crystal, symmetry, case, functional, result
Hf3TaS3Se5, Pm, -, PBE+D3(BJ), mean interlayer spacing ⟨d⟩ 5.986 angstrom
PtAu, P4/mmm, -, PET-OMat-S (machine-learned potential), cell volume per atom 17 Å³/atom
Ni2La2I(11-20), P-6m2, slab thickness = 8.1 Å, PBEsol, surface energy 1.0 J m⁻²
TiSSe, P3m1, -, LDA, density of states N(E) averaged over approximately EF ± 0.2 eV 0.266 states/eV per atom; average vF 3.707 10⁵ m/s